Calculated properties

With r2SCAN, we obtain for the 193Ir Mössbauer parameters of tetragonal Ni$_{2}$RhIr (space group I-4m2) an Ir Mössbauer ΔE$_{Q}$ of 0.13 mm/s, an electric field gradient (EFG) V$_{zz}$ at iridium nuclei of 0.82 ×10²¹ V/m² and a η$_{Q}$(Ir) of 0.26.

Calculations on orthorhombic KTb$_{2}$CuS$_{4}$ (space group Cmcm) with GW (G₀W₀@r2SCAN) (remark: 4f levels left out) yield a calculated minimum direct energy gap of 2.39 eV.

With r2SCAN+rVV10 with HSE06 band edges, we obtain for the antimonene/BiClTe vdW heterojunction (remark: this method failed a lab check: barrier for holes) a valence band offset of BiClTe with respect to antimonene of -0.989 eV.

Calculations on tetragonal ScPdAu (space group I4mm) with r2SCAN yield an electric field gradient (EFG) V$_{zz}$ at gold nuclei of -18.0 ×10²¹ V/m², a η$_{Q}$(Au) of 0.00, a magnitude of C$_{Q}$(Au) of 238 MHz and a highest Au NQR frequency of 119 MHz.

Calculations on SrCa3Au (space group P21/m) with r2SCAN yield a magnitude of C$_{Q}$(Au) of 205 MHz and a highest Au NQR frequency of 103 MHz.

With r2SCAN, we obtain for hexagonal Sc$_{6}$IrSn$_{2}$ (space group P-62m) an electric field gradient (EFG) V$_{zz}$ at iridium nuclei of 33.6 ×10²¹ V/m², a η$_{Q}$(Ir) of 0.00, a magnitude of C$_{Q}$(Ir) of 663 MHz and a highest Ir NQR frequency of 332 MHz.

Calculations on orthorhombic Rh$_{5}$Pt$_{6}$Cu (space group Immm) with r2SCAN with spin–orbit coupling yield a MAE per unit volume of 1.77 MJ/m³, a magnetic anisotropy energy (MAE) of 0.38 meV per magnetic atom, a μ₀H_K of 14 T, a hardness parameter κ of 4.58 and an upper bound on (BH)_max of 21 kJ/m³.

With r2SCAN, we obtain for the 197Au Mössbauer parameters of monoclinic Ba$_{8}$AgAu$_{2}$P (space group P2/m) an Au Mössbauer ΔE$_{Q}$ of -0.83 mm/s, an electric field gradient (EFG) V$_{zz}$ at gold nuclei of -7.08 ×10²¹ V/m² and a η$_{Q}$(Au) of 0.80.

Calculations on the $\mathrm{Ti_{i}}$ defect in rutile (titania) with r2SCAN with HSE06 band edges (remark: further charges may be stable) yield a (4+/3+) transition level above the valence band of 2.81 eV, a (4+/3+) transition level below the conduction band of 0.57 eV and a (3+/2+) triple donor level below the conduction band of 0.51 eV.

Calculations on triclinic C$_{30}$H$_{32}$N$_{6}$NiO$_{4}$P$_{2}$S$_{4}$ (space group P-1) with r2SCAN+rVV10 shifted to the HSE06 gap yield an E$_{onset}$ (direct absorption, α = 10/μm) of 4.27 eV.

Calculations on n-type carriers in orthorhombic BaPdAs$_{2}$ (space group Cmcm) with r2SCAN with spin–orbit coupling (remark: The undoped crystal's own electrons and holes change the coefficient by 10 μV/K or more up to 10²¹ per cm³ at 300 K, up to 10²¹ at 600 K and up to 10²¹ at 900 K, and the second set's often at heavier doping and lower temperature too. Those values, of which some even have their sign reversed, hang on the overlap, and on giving electrons and holes the same relaxation time. r2SCAN can close a real gap) yield a (S²σ/τ)_max at T = 600 K of 0.58 ×10¹⁰ W/(m K² s).

With r2SCAN, we obtain for orthorhombic La$_{2}$CuAlS$_{5}$ (space group Cmc2$_{1}$) (remark: signs depend on the cell's orientation) a frequency-doubling coefficient d$_{33}$ of 1.49 pm/V.

Calculations on Sr2Pt2Sn (space group Immm) with r2SCAN yield a η$_{Q}$(Sn) of 0.13.

Calculations on VCoRuAl (space group F-43m) with r2SCAN with spin–orbit coupling yield a MAE per unit volume of -0.061 MJ/m³ and a magnetic anisotropy energy (MAE) of -0.019 meV per magnetic atom.

Calculations on high-pressure orthorhombic iron tetraphosphide with HSE06 with spin–orbit coupling yield an undoped conductivity σ along lattice vector a divided by scattering time τ at 900 K of 0.00012 ×10¹⁸ per Ω m s, a σ$_{bb}$/τ at zero doping and T = 900 K of 0.00013 ×10¹⁸ per Ω m s and a relaxation-time-normalized electrical conductivity of the undoped crystal parallel to the c axis at 900 K of 9.9e-05 ×10¹⁸ per Ω m s.

Calculations on the Bi$_{2}$Te$_{2}$Se/HfNI vdW heterojunction with r2SCAN+rVV10 with HSE06 band edges (remark: unreliable, as it has next to no gap) yield a conduction band offset of Bi$_{2}$Te$_{2}$Se with respect to HfNI of -1.199 eV.

With r2SCAN+rVV10, we obtain for monoclinic Tl2OsI2Br4 (space group No. 12) an electric field gradient (EFG) V$_{zz}$ at osmium nuclei of 32.3 ×10²¹ V/m², a η$_{Q}$(Os) of 0.10, a magnitude of C$_{Q}$(Os) of 673 MHz and a highest Os NQR frequency of 337 MHz.

Calculations on tetragonal Ba$_{5}$Ge$_{2}$Sb (space group I4/mcm) with r2SCAN yield a calculated energy band gap of 0.1 eV.

With r2SCAN with HSE06 band edges, we obtain for the $\mathrm{Ti_{Hf}}$ defect in tetragonal ordered Hf$_{0.75}$Ti$_{0.25}$O$_{2}$ (space group I-42m) (Wyckoff 4d, x = 0, y = 0.5, z = 0.25, most favourable chemical potentials for this defect) (remark: further charges may be stable) a formation energy for E$_{F}$ in the middle of the band gap of 0.09 eV.

With r2SCAN+rVV10 shifted to the HSE06 gap, we obtain for Se2IBr (space group C2/c) a direct optical absorption coefficient α at λ = 589 nm of 56 per μm.

Calculations on rhombohedral YMn3(BO3)4 (space group No. 146) with r2SCAN+U yield an rms thermal displacement of O atoms parallel to c at 298 K of 0.099 angstrom and an rms thermal displacement of O atoms normal to the c axis at 298 K of 0.078 angstrom.

Calculations on RbFeF4 (space group P4/mmm) with r2SCAN with spin–orbit coupling yield a m$_{L}$(Fe) with spins along the c direction of 0.011 μ_B and an iron orbital moment m$_{orb}$ for S ∥ a of 0.012 μ_B.

Calculations on the 193Ir Mössbauer parameters of orthorhombic BaIr$_{2}$B$_{2}$ (space group Fddd) with r2SCAN yield an Ir Mössbauer ΔE$_{Q}$ of 5.69 mm/s, an electric field gradient (EFG) V$_{zz}$ at iridium nuclei of 36.2 ×10²¹ V/m² and a η$_{Q}$(Ir) of 0.34.

With r2SCAN, we obtain for orthorhombic Sc$_{2}$InIrO$_{8}$ (space group Cmmm) an electric field gradient (EFG) V$_{zz}$ at iridium nuclei of -15.7 ×10²¹ V/m², a η$_{Q}$(Ir) of 0.14, a magnitude of C$_{Q}$(Ir) of 309 MHz and a highest Ir NQR frequency of 155 MHz.

With r2SCAN with spin–orbit coupling, we obtain for tetragonal V$_{2}$CoPt (space group P4/mmm) a MAE per unit volume of 0.77 MJ/m³ and a magnetic anisotropy energy (MAE) of 0.25 meV per magnetic atom.

With r2SCAN, we obtain for La5Ag2Sb (space group I4/mcm) an electric field gradient (EFG) V$_{zz}$ at silver nuclei of -4.21 ×10²¹ V/m², a η$_{Q}$(Ag) of 0.55, an electric field gradient (EFG) V$_{zz}$ at antimony nuclei of -9.57 ×10²¹ V/m², a η$_{Q}$(Sb) of 0.00, a magnitude of C$_{Q}$(Sb) of 126 MHz and a highest Sb NQR frequency of 37.7 MHz.

With r2SCAN with spin–orbit coupling, we obtain for orthorhombic VCr$_{3}$Mn$_{4}$ (space group Pmmm) a MAE per unit volume of 0.0009 MJ/m³ and a magnetic anisotropy energy (MAE) of 0.0001 meV per magnetic atom.

With r2SCAN+U, we obtain for beta-manganese(IV) oxide (temp. 300 K) a four-phonon share of heat-carrying phonon scattering in per cent of 4.

With r2SCAN+rVV10, we obtain for Rb2KPdO2 (space group Pnnm) a ⟨q$_{Bader}$⟩(Rb) of 0.77 e, a ⟨q$_{Bader}$⟩(K) of 0.82 e, a ⟨q$_{Bader}$⟩(Pd) of 0.05 e and a ⟨q$_{Bader}$⟩(O) of -1.20 e.

Calculations on Si$_{12}$Sb$_{24}$S$_{64}$ glass with HSE06 (remark: a learned potential made the glass; the network and its density may be an artifact of the potential) yield a calculated E$_{g}$ excluding tail states of 2.938 eV.

Calculations on free holes in Zr$_{3}$AlC$_{2}$ MAX phase with r2SCAN with spin–orbit coupling (remark: The undoped crystal's own electrons and holes change the coefficient by 10 μV/K or more up to 10²¹ per cm³ at 300 K, up to 10²¹ at 600 K and up to 10²¹ at 900 K, and the second set's often at heavier doping and lower temperature too. Those values hang on the overlap, and on giving electrons and holes the same relaxation time. r2SCAN can close a real gap. HSE06 gives these bands no gap) yield a (S²σ/τ)_max at room temperature of 1.6 ×10¹⁰ W/(m K² s), a (S²σ/τ)_max at T = 600 K of 4.4 ×10¹⁰ W/(m K² s) and a (S²σ/τ)_max at T = 900 K of 6.0 ×10¹⁰ W/(m K² s).

With r2SCAN with spin–orbit coupling, we obtain for n-type carriers in orthorhombic Y$_{2}$TeO$_{6}$ (space group P2$_{1}$2$_{1}$2$_{1}$) a Seebeck coefficient S at room temperature and doping concentration 1e+21 cm⁻³ of -12 μV/K.